Computed values

Calculations on the gas-phase reaction SiF3I → SiF3 + I with a collision-limit estimate on r2SCAN-D4//PBE0-D3(BJ) with Lindemann falloff (remark: not checked against measurements) yield a log10 of the upper limit to the rate constant in s⁻¹ at 300 °C in 100 Pa of N<sub>2</sub> of -13.6. Calculations on a freestanding 1.09 nm thick membrane with (110) surface orientation, made of Ir (space group Fm-3m) (slab of 8 atomic layers, ordered F adlayer (9.5 atoms/nm²) on the top surface) with r2SCAN meta-GGA (remark: magnetic here, unlike the bulk, perhaps spuriously) yield a perpendicular offset Δz of F above the highest-lying atom of the film of 1.70 Å and a shortest F(ads)–Ir interatomic distance of 1.90 Å. With r2SCAN+rVV10, we obtain for a slab model of the tetragonal HfO<sub>2</sub> (101) surface (P42/nmc, free-standing, 6 cation layers) (indexed on a 3.6 × 3.6 × 5.2 Å cell, 1×2 cell, bare, doped with 1 Si for Hf per 89 Å² cell, dopants in the outermost cation layer) (remark: not checked against measurements; the doped film is only metastable) a Si solution energy E<sub>sol</sub> (α-cristobalite as source, monoclinic HfO<sub>2</sub> as by-product) of 0.512 eV per Si and an E<sub>vac</sub> offset change vs. undoped film (dopant-side face − far face) of 0.62 eV. With PBEsol + dilute-defect thermodynamics, we obtain for Si vacancy in NiSi (space group Pnma) (remark: not checked against measurements) an effective energy of formation of the defect at low temperature, stoichiometric crystal of 1.55 eV. Calculations on MoF<sub>5</sub> + Si<sub>2</sub>H<sub>6</sub> → MoHF<sub>4</sub> + SiH<sub>3</sub>SiH<sub>2</sub>F (gas-phase ligand exchange) with ωB97X-D3(BJ) (ωB97X-V for some structures) yield an entropy change from separated reactants to the transition state on the doublet potential energy surface at 298 K and 1 bar of -167.1 J/(mol K) and a zero-point energy of the doublet transition state relative to the separated reactants of 6.1 kJ mol⁻¹. With PBE0-D3(BJ), we obtain for gaseous [Ag(NMe2)]2 a molecular dipole moment of 0.01 D, an E<sub>HOMO</sub> of -5.37 eV, a calculated HOMO–LUMO gap of 3.66 eV, a ZPE correction to the electronic energy of 427.0 kJ mol⁻¹, a standard molar entropy S°_m(298 K) of 457 J/(mol K) and a strongest IR band position (harmonic) of 2940 cm⁻¹. With r2SCAN on r2SCAN+rVV10 geometries, we obtain for one Xe atom in hydrogenated amorphous carbon (a-C:H) with 36% H (modelled as C96H54) (at one cell's bottleneck, in a ring of 17 C atoms, centred 1.47 Å from the nearest atom of the undisturbed glass, closest contact Xe to H 2.27 Å) (remark: not checked against measurements; the glass is a bond-switching model) a permeation activation energy E<sub>P</sub> (maximum along the most favorable pathway through the glass, measured from the free gas) of 4.98 eV and a diffusion barrier (highest point on the lowest-barrier path through the glass, relative to the lowest-energy site) of 4.02 eV. With r2SCAN+rVV10, we obtain for gallium-doped Hf<sub>0.5</sub>Zr<sub>0.5</sub>O<sub>2</sub> in the polar Pca2_1 phase, Ga on 6.25% of cation sites with compensating V_O on 1.56% of O sites ((111)-oriented film at 0% biaxial strain, single Hf<sub>15</sub>Zr<sub>15</sub>Ga<sub>2</sub>O<sub>63</sub> special quasirandom structure) a V per cation of 33.32 Å³, a ⟨δ<sub>polar</sub>⟩ of the anions from fluorite sites of 0.247 Å and a σ<sub>in</sub>-plane, mean (+ tensile, − compressive) of -0.2 GPa. Calculations on the gas-phase reaction InCl2(NEt2) → InCl2 + NEt2 with r2SCAN-D4//PBE0-D3(BJ) (remark: not checked against measurements) yield a bond dissociation enthalpy at 298 K of 203.6 kJ mol⁻¹. With HISS, we obtain for a missing O atom next to Sn at the Ga position (v<sub>O</sub>–Sn<sub>Ga</sub>) in InGaZnO<sub>4</sub> (space group P2/m) (cation-ordered structure, O site coordinated by 1 Ga + 3 In, average distance 2.15 Å, total magnetic moment 0 μB for q = +3 and 1 μB for q = +2, metastable configuration for q = +2) (remark: one charge is never the lowest (negative U); the pair isn't bound at some charges; such values missed their lab check) a structural relaxation energy of the q = +3 state from the atomic positions of the q = +2 state of 1.69 eV, a HR factor, q = +3, starting at the q = +2 geometry of 93, an effective phonon frequency ħΩ for charge state +3 in the +3/+2 configuration coordinate diagram of 16 meV, an effective phonon frequency ħΩ for charge state +2 in the +3/+2 configuration coordinate diagram of 20 meV and a 0 K emission peak width (FWHM) for capture of a VBM hole by the +2 charge state of 0.46 eV. With RPBE//r2SCAN+rVV10, we obtain for the reaction Al* + 3 F* + 2 HCl(g) → Al vacancy + AlFCl2(g) + 2 HF(g) at a top Al atom (originally bonded to 3 F and 3 O) on fluorinated α-Al2O3(0001), with 10.2 F per nm² (in a rebuilt form of the surface, 1.37 nm² cell) (remark: r2SCAN+rVV10 missed its lab check on which materials etch; the starting site has a lower form; the surface has many rebuilt forms, and lower ones may exist) an overall reaction energy per removed atom of 3.25 eV. Calculations on Al-doped rutile TiO<sub>2</sub> with 2 Al replacing Ti and 1 O vacancy per 16 formula units (most stable configuration found, (101)-oriented film coherently strained on RuO<sub>2</sub>, P1 symmetry, axes of the ideal rutile cell, monodomain, 0 K, fixed strain) with r2SCAN+rVV10 with PBEsol's Born charges and ε∞ (remark: this method missed its lab check; the rutile cell can't hold a distortion that may lower it; for one orientation of the dopants; the cell is polar, so this may be a frozen ferroelectric's response; r2SCAN+rVV10 missed a lab check of how strain shifts anatase's soft mode; undoped rutile TiO2 comes out much too soft) yield an induced OOP polarization at 1 MV/cm (dielectrically softer sense) of 16.10 μC/cm2 and an out-of-plane W<sub>st</sub> at 1 MV/cm (softer field polarity) of 6.38 J/cm³. Calculations on the initial uptake of pentakis(dimethylamido)tantalum after the inhibitor acetic acid (100 Pa; a full layer wherever it stays) on bare Cu(111) versus methylated amorphous SiO<sub>2</sub> (SiOCH model) with 2.8 Si-CH<sub>3</sub> per nm² and 1.4 OH per nm² (p<sub>precursor</sub> = 10 Pa) with transition-state theory on r2SCAN+rVV10 (no better than guessing on published processes) (remark: this method missed its lab check on sticking probabilities; first steps on ideal surfaces, not a film's selectivity; one patch of a glass that a learned potential made; the slab may have a lower form; this approach missed its lab check on selectivity; uptake on Cu(111) is rough) yield a log10 of the uptake rate ratio of Cu(111) to SiOCH at 150 °C of -20.1, a log10 of the uptake rate ratio of Cu(111) to SiOCH at 250 °C of -16.2 and a log10 of the uptake rate ratio of Cu(111) to SiOCH at 350 °C of -13.6. Calculations on the reaction Hf(NEtMe)4 → Hf(NEtMe)3* + NEtMe* (Hf(NEtMe)4 = tetrakis(ethylmethylamido)hafnium) at a full inhibitor layer of ethanol (bound by EtOH → C2H5O* + ½ H2; 4.7 per nm²) on clean (111) facet of Cu (1.48 nm² supercell) with r2SCAN+rVV10 (remark: not checked against measurements; from a constrained structure, not a true saddle; the inhibitors move aside, over an unknown barrier) yield a transition-state energy relative to the separated reactants of 0.44 eV, an activation barrier from the adsorbed state of 1.17 eV and a ΔE‡ shift of the TS level by the inhibitor (inhibited − uninhibited, best site on each) of 1.95 eV. Calculations on an O vacancy holding two H in amorphous In-Ga-Zn oxide (In:Ga:Zn = 4:1:1) (mean of the values at the individual sites) with HSE06 (relaxed in HSE06) (remark: a learned potential made the glass; not checked against measurements; in r2SCAN it would probably ionise first at some sites; a larger cell would probably lower r2SCAN's barrier at most sites) yield a lowest single-step E<sub>a</sub> (2 M–H → H<sub>2</sub>, q = 0) of 1.38 eV. With r2SCAN+rVV10, we obtain for polar orthorhombic HfO<sub>2</sub> with Ce substituting for 6.25% of the cations ((111) thin film, in-plane biaxial strain +3%, one Hf<sub>30</sub>Ce<sub>2</sub>O<sub>64</sub> quasirandom supercell, homogeneous ferroelectric switching along the polar/spacer layer-exchange path) an average anion displacement relative to the cations of 0.484 Å and an average effective charge carried by an anion during switching of -1.91 e. With RPBE//rev-vdW-DF2, we obtain for the reaction Ru(PhEt)(chd)* → Ru(PhEt)* + chd* on Ru(0001) (PhEt: ethylbenzene, chd: 1,3-cyclohexadiene) (remark: the path may rise further; only an estimate, as no saddle converged) an E<sub>TS</sub> − E(gas-phase reactant) of 2.09 eV. Calculations on the band of the wag of H bonded to two Ga (one mode per cell) at the reacting site after the step H2O(g) → OH* + H* (at an adatom and the nearest rest atom (bare Ga and bare Ga)) on clean GaN(0001)-2×2 with Ga adatoms (1.0 nm² cell) with DFT (PBEsol) (remark: not checked against measurements; the product may have lower forms) yield an IR intensity per cell from the dynamic dipole normal to the surface of 0.0 km/mol. Calculations on antipolar Pbca-ZrO<sub>2</sub> with 9.38% of the host cations replaced by strontium and 4.69% of the oxygen sites left vacant to compensate (stress-free, Zr<sub>29</sub>Sr<sub>3</sub>O<sub>61</sub> SQS supercell, one configuration) with r2SCAN+rVV10 yield an effective coordination number around Sr of 6.6, a mean bond distance of Sr to its bonded neighbours of 2.475 Å, an effective coordination number around Zr of 6.4, a mean bond distance of Zr to its bonded neighbours of 2.135 Å, an effective coordination number around O of 3.2 and a mean bond distance of O to its bonded neighbours of 2.140 Å. Calculations on the reaction Mo(CH2CHCH2)Cp(CO)2* → Mo(cyclo[CCHCHCHCH])(CH2CHCH2)(CO)2* + H* on Mo(110) precovered with 1.1 (Cp) per nm² (surface cell area 1.75 nm²) with harmonic transition-state theory on rev-vdW-DF2 (remark: this method missed its lab check on clean surfaces' barriers; may be too fast, as any rise to the separated fragments isn't counted) yield a log10 of the reactive sticking probability at 300 °C, assuming no blocking by the layer of 0.0. Calculations on a surface Zn atom (bonded to 3 O, and to N of the adsorbate; 0.1 Å below the adsorbate-free surface's top heavy atom; one of 2 alike) beside the adsorbed product of the step Hf(NEtMe)4 → Hf(NEtMe)3* + NEtMe* on pristine wurtzite ZnO(10-10) (adsorption density 0.75 nm⁻²) with r2SCAN+rVV10 (remark: the product may have lower forms) yield a Zn-O bond length (min) of 1.94 Å, a maximum Zn–O bond length of 2.03 Å and a Zn–N bond length to the adsorbate of 2.05 Å. With r2SCAN meta-GGA, we obtain for w-GaN:Lu with Lu at 8.33% of cation sites (stress-free, Ga<sub>44</sub>Lu<sub>4</sub>N<sub>48</sub> SQS supercell, one configuration) (remark: the same calculation in HSE06 missed its lab check) a calculated band gap (counting any defect levels) of 2.40 eV. Calculations on substitutional N on the O site in amorphous Ga-Zn-O (Ga:Zn = 1:1) (original O-site coordination: 1 Ga + 3 Zn at 1.91, 1.98, 2.00 and 2.02 Å, respectively) with HSE06 hybrid DFT (remark: a learned potential made the glass; not checked against measurements, and a related check on crystals missed; one site in one model) yield a reaction energy E<sub>r</sub> for occupying the vacant O site from ½N<sub>2</sub> (charge state going from 0 to -1, electron chemical potential at the CBM, negative if downhill) of -0.30 eV and a reaction energy E<sub>r</sub> for occupying the vacant O site from ½N<sub>2</sub> (charge state going from +2 to -1, electron chemical potential at the CBM, negative if downhill) of 0.36 eV. With rev-vdW-DF2, we obtain for the reaction 3 Rh(CH2CHCH2)3(g) + 8 SiH3Cl(g) → Rh3Si4(s) + 9 CH3CHCH2(g) + 4 SiCl2(g) + 15/2 H2(g) (remark: this method missed its lab check, putting depositions too far uphill) an electronic energy of reaction of -6.22 eV, a reaction free energy at 200 °C with each gas at 1 bar of -13.01 eV, a reaction free energy at 300 °C with each gas at 1 bar of -14.43 eV and a reaction free energy at 400 °C with each gas at 1 bar of -15.84 eV.